optB88-vdW//rev-vdW-DF2 predicts that Ta(CH3)3Cl2* on TaSi2(10-12) (Si-terminated) with 6.5 I per nm² pre-adsorbed (A = 1.53 nm²) (remark: the same calculation in rev-vdW-DF2 missed its lab check on clean surfaces; the surface itself rearranges; an adsorbed state may be short-lived; the search may have missed a lower arrangement of the layer) has an adsorption energy E_ads (negative = bound) of -0.63 eV. r²SCAN+rVV10//rev-vdW-DF2 gives the reaction Ni(CH3N(CH3)CH2C(CH3)O)* → Ni* + CH3N(CH3)CH2C(CH3)O* on Al-terminated NiAl(100) (remark: the same calculation in rev-vdW-DF2 missed its lab check; an earlier saddle may be higher) an activation energy (Ea) relative to the adsorbed reactant state of 0.56 eV. HSE06 gives an N vacancy with 2 H atoms added near the interface between Al2O3 and Al0.25Ga0.75N(0001) (interface 1 (Al2O3 on Ga-polar Al0.25Ga0.75N(0001)), 1.5 Å into the Al0.25Ga0.75N) (remark: one site in one model; the passivant doesn't stay bonded at the defect; the defect moves or rebonds away from this site; its depth differs with its charge; this method missed its lab check) a 69Ga isotropic hyperfine interaction at the main spin-bearing atom, charge state +4 of 2767.2 MHz. RPBE on r²SCAN geometries predicts that vacancy-assisted In migration in V2N in #162 (on the V sublattice, in a pair with one V vacancy) (remark: not checked against measurements; the host rearranges differently round the pair and the lone vacancy) has a binding energy of the solute–vacancy pair (positive values mean binding) of 0.85 eV. r²SCAN with half a core hole gives an O atom (neighbours Ga at 1.81 Å (which has 4 O), Ga at 1.82 Å (4 O), Zn at 2.03 Å (5 O)) in amorphous multicomponent oxide with In, Ga and Zn cations in a mole ratio of 1:4:1 (quenched sample no. 3, free of defects, convolved with a 1 eV broadening function, energies calibrated on the observed peak of ZnO) (remark: not checked against measurements; a learned potential made the glass) an oxygen K-edge photoabsorption cross section at peak 1 of 2 of 1.36 Mb and a maximum cross-section σ_max of O K-edge absorption peak 2 of 2 of 0.84 Mb. r²SCAN with semicore states gives an O atom (bonded to 3 Ga at 1.85 to 1.90 Å) in amorphous Ga2O3 (defect-free, quenched sample 5) (remark: such values missed their lab check; a learned potential made the glass) a ¹⁷O C_Q of 6.18 MHz. r²SCAN+rVV10 gives the etch step Cl2(g) → 2 Cl (each on 1 Cu), with the surface's Cu-Cu formed, and Cu-Cu and Cu-Cu parted (Cl2 breaking its Cl-Cl bond) on bare (111) surface of Cu2O (in-plane cell area of 1.24 nm²) (remark: not checked against measurements; the surface is metastable, as it has a lower form) a product energy relative to the separated reactants of -4.38 eV. ωB97X-D3(BJ) predicts that gaseous Co(CO)(NO)(py) (name: carbonyl(nitrosyl)(pyridine)cobalt) has an E_ZPE of 2.895 eV. HSE06-D3(BJ)//r²SCAN+rVV10 gives the etch step (*N)SiF3 + HF(g) + HF(g) → *NH + HF(g) + SiF4(g) (HF breaking the last Si-N back bond, with a second HF as the proton's relay; once the site has reacted with 2 HF; the site also has a dative bond) on β-phase Si3N4(0001) with mixed surface termination, 6.0 NH2 plus 6.0 NH per nm² (cell area 1.50 nm²) (remark: r2SCAN+rVV10 missed its lab check on barriers; a higher saddle may lie on the way; a lower path may exist; other bonds change too; the reference surface relaxed to a lower form; the saddle covers only a later part of the step) an intrinsic activation energy (relative to the adsorbed reactant) of 2.16 eV. HSE06 predicts that the C-Zr pair (C_O–Zr_Hf) in monoclinic HfO2 in #14 (charge +3, spin 1/2, on the O site with 3 Hf at a mean 2.08 Å, about C1 symmetry, nucleus: Hf with 6 O at 2.06 to 2.19 Å and 1 C at 2.31 Å, 2.31 Å from the atom with the most spin) has a Voronoi atomic spin population ρ of 0.090 electrons, a local s-channel spin population (PAW-sphere projection) of 0.001 electrons, a PAW-sphere p spin population of the atom of 0.006 electrons and an atomic d spin population ρd (PAW sphere) of 0.076 electrons. ωB97M-V/C-PCM//B3LYP-D4 predicts that oxidation of the Ge-Ge bond of cluster-model germanium, GeH2(OH)-GeH3, by H2O2 with added HF in water (stepwise oxidation mechanism, with 3 additional explicit waters, etchant as a preformed complex at 1 M) (remark: this method missed its lab check; no saddle was found, so a constrained structure stands in for it) has an activation free energy ΔG‡ from the isolated reactants to TS1 at 25 °C (H transfer with formation of the Ge-O bond) of 78.9 kJ/mol. ωB97M-V/SMD//B3LYP-D4 predicts that the aqueous oxidation of the Si-H bond of Si(SiH3)(OH)2-H (a cluster model of silicon) by H2SO5 (3 further explicit waters, etchant at 1 mol/L, its parts already together, multistep oxidation) (remark: this method missed its lab check; the change with temperature is unreliable) has an activation free energy at 80 °C (largest rise from the reactants or any earlier minimum) of 107.0 kJ/mol, a log10(k_Eyring/s⁻¹) per bond at 80 °C with 1 mol/L pre-associated etchant of -3.0, an activation free energy at 130 °C (largest rise from the reactants or any earlier minimum) of 116.4 kJ/mol and a log10(k_Eyring/s⁻¹) per bond at 130 °C with 1 mol/L pre-associated etchant of -2.2. optB88-vdW//rev-vdW-DF2 predicts that O2 adsorbed on Rh(211) with an Cl precoverage of 5.6 nm⁻² (A = 1.07 nm²) (remark: the same calculation in rev-vdW-DF2 missed its lab check on clean surfaces; an adsorbed state may be short-lived) has an adsorption energy E_ads (negative = bound) of -1.08 eV. r²SCAN+rVV10 predicts that the reaction Se-Se + HCl → Se-Cl + H-Se of one molecule with one Se-Se bond in amorphous-phase GeSe2 (at one 2.35 Å bond picked as typical, with the attacked Se bonded to 1 Se and 1 Ge, and the leaving Se to 1 Se and 1 Ge at an angle of 96° to the bond, at the transition state) (remark: a learned potential made the glass; other bonds change too; the highest of 2 saddles; the attacked bond doesn't fully break) has an imaginary frequency (rest of the glass fixed) of 773 1/cm, a d(Se_attacked–Se_leaving) of 2.73 angstrom, a distance from the molecule-derived Cl to the attacked Se site of 2.40 angstrom, a distance between the Cl of the molecule and the transferred H of 3.71 angstrom and a distance of the transferred hydrogen atom from the leaving selenium atom of 1.95 angstrom. HSE06 predicts that Hf on the Mg site in ordered Mg0.5Zn0.5O in #26 (ordered structure, atoms exchanged with the bulk elements) (remark: a hybrid suits this metal reservoir poorly; not checked against measurements) has an E_form (EF at midgap) of -2.79 eV, an equilibrium charge state for a mid-gap Fermi level of 2 e and an E_f(q = +2, EF = E_VBM) of -6.65 eV. optB88-vdW//rev-vdW-DF2 predicts that Si2H6* → SiH3SiH2* + H* on NiSi2(111), Si-terminated, 1.7 PF3 nm⁻² precoverage (A = 1.15 nm²) (remark: the same calculation in rev-vdW-DF2 missed its lab check on clean surfaces' barriers) has an activation energy (Ea) relative to the adsorbed reactant state of 0.61 eV, a transition-state energy relative to the gas-phase reactant of 0.07 eV and a transition-state destabilization relative to the clean surface, both energies referenced to the gas (positive = less stable) of -0.09 eV. r²SCAN+rVV10 predicts that adsorbed Nb cluster of size n = 3 on Co(0001) (best structure from the search, no reaction with the substrate) (remark: this method missed its lab check) has a cluster binding energy per atom vs. separated adatoms on the surface (positive = bound) of 0.15 eV, an E_(N−1) + E1 − EN (adsorbed clusters and isolated adatom) of 0.69 eV, a formation energy per atom with respect to bulk metal of 1.10 eV and an average binding energy per atom of the supported cluster, free-atom reference (positive = bound) of 5.66 eV. RPBE//r²SCAN+rVV10 predicts that the etch step CHF3(g) → CHF2 (on 2 Cu) + F (on 2 Cu) (CHF3 breaking its C-F bond) on bare copper (110) facet (cell area 1.08 nm²) (remark: not checked against measurements) has an adsorption energy of the reactant in the initial state, negative when bound of 0.23 eV and a reaction energy relative to the separated reactants of 0.37 eV. HSE06 ΔSCF predicts that a Si atom (bonded to 1 H at 1.48 Å, 2 Si at 2.34 to 2.36 Å and 1 Ge at 2.39 Å; bonded to the added H; 1.5 Å into the Si0.75Ge0.25 from the Si0.75Ge0.25/SiO2 interface at the channel's upper face) at a Si vacancy with added 3 H (charge 0; spin moment 1 μB; 2.9 Å into the Si0.75Ge0.25 from the Si0.75Ge0.25/SiO2 interface at the channel's upper face) in a stack of HfO2/SiO2 dielectric stack on the (001) surface of Si0.75Ge0.25 constrained in plane to the Si lattice constant (remark: atoms' shifts narrowly missed their lab check; one small model of the interface; the alloy is an ordered stand-in; the mean of any spin-split line; the frozen core made Si's shifts 12% too large in test molecules) has a Si 2p BE shift (reference: mean line position inside defect-free Si0.75Ge0.25) of -0.13 eV. LAK on r²SCAN geometries predicts that an O atom (bonded to 2 Ga and 1 Zn; 3.58 Å from the defect) at an O vacancy (charge 0; the missing O was bonded to 2 In and 1 Ga; nearest metals In at 1.3 Å, In at 1.8 Å, Ga at 2.9 Å, Zn at 3.3 Å and Zn at 3.5 Å) in amorphous multicomponent oxide with In, Ga and Zn cations in a mole ratio of 1:3:2 (remark: such values missed their lab check; a learned potential made the glass) has a ¹⁷O C_Q of 5.03 MHz. RPBE//r²SCAN+rVV10 gives the reaction Al* + TMEDA(g) → Al(TMEDA)* (TMEDA = tetramethylethylenediamine) at a top Al atom (originally bonded to 3 F and 3 O) on fluorinated α-Al2O3 (0001) surface with an F coverage of 10.2 nm⁻² (after surface restructuring, in a cell of 1.37 nm²) (remark: not checked against measurements; the surface has many rebuilt forms, and lower ones may exist) an energy of reaction for ligand uptake of -0.20 eV. HSE06 on r²SCAN geometries gives calcium on the aluminum sublattice at a threading mixed dislocation with b = 1/3⟨11-23⟩ in AlN in #186 (1/3⟨11-23⟩(1-100) slip system, dislocation line along [0001], lowest-energy core configuration found, 1 defect per 10.0 Å of dislocation length) (remark: the same calculation in r2SCAN missed its lab check in Si; may not be converged with the cell's size) an Eb to the dislocation (Eb > 0 attractive), EF − E_VBM = 1.35 eV of 3.67 eV and an Eb to the dislocation (Eb > 0 attractive), EF − E_VBM = 4.15 eV of 2.90 eV. r²SCAN+rVV10 gives a zero-bias MIM junction of FE Hf0.5Zr0.5O2(001) (Pca2_1) with W(110) on both sides (thickness 8 cation planes, ordered alloy, bcc W electrodes strained onto the film, abrupt single-domain, P with respect to cubic fluorite, polarized bottom→top, an extra H atom sitting between cation planes 6 and 7 counted from the bottom, one per 79 Å², no net cell charge, planes counted from the interface the polarization points away from) (remark: not checked against measurements) a cation–anion polar displacement along the film normal in cation plane 2 of 0.27 angstrom, a cation–anion polar displacement along the film normal in cation plane 3 of 0.29 angstrom, a cation–anion polar displacement along the film normal in cation plane 4 of 0.29 angstrom, a cation–anion polar displacement along the film normal in cation plane 5 of 0.29 angstrom, a cation–anion polar displacement along the film normal in cation plane 6 of 0.32 angstrom and a cation–anion polar displacement along the film normal in cation plane 7 of 0.37 angstrom. PBEsol ΔSCF on r²SCAN+rVV10 geometries predicts that an N atom (in C9H16HfN2; bonded to 2 C and Hf) of the adsorbed product of the step O-Hf(C5H5)(NMe2)2* + H → O-Hf(C5H5)(NMe2)(NMeCH2)* + H2 (earlier: HfCp(NMe2)3 binds at O-H and loses NMe2 as HNMe2) on α-cristobalite SiO2(101) surface with 4.9 single silanol groups per nm² (surface concentration Γ = 0.61 nm⁻²) (remark: not checked against measurements; the product may have lower forms) has a core-level shift of N 1s, referenced to N bonded to 2 C and Hf in isolated HfCp(NMe2)3, mean of 3 such atoms of 1.16 eV.